PBE run on LaB2O4Cl (P-1, triclinic) finished: calculated density = 3.88 g/cm³, formation energy with respect to competing phases = -5 meV atom⁻¹, E_coh = 6.55 eV per atom
r2SCAN run on Ba2Ni2O5 (I41/amd, tetragonal) finished: calculated density = 5.73 g/cm³
r2SCAN+U run on FeS2O7 (C2, monoclinic) finished: calculated density = 3.07 g/cm³
r2SCAN run on NaGaH4 (P6222, hexagonal) finished: calculated density = 1.78 g/cm³, E_coh = 2.37 eV per atom